1. WS2 (P6_3/mmc), 2H, uniaxial tensile stress along [2-1-10]: r2SCAN+rVV10 gap between the layers (at 12.5% tensile strain) 3.080 Å, gap between the layers (at 15% tensile strain) 3.072 Å
2. SnS2 (P-3m1), 1T, uniaxial stress, tensile along [10-10], other stress components fully relaxed: r2SCAN+rVV10 gap between the layers (at 0% tensile strain) 3.029 Å, gap between the layers (at 1% tensile strain) 3.023 Å, gap between the layers (at 2.5% tensile strain) 3.006 Å, gap between the layers (at 5% tensile strain) 2.967 Å, gap between the layers (at 7.5% tensile strain) 2.922 Å, gap between the layers (at 10% tensile strain) 2.883 Å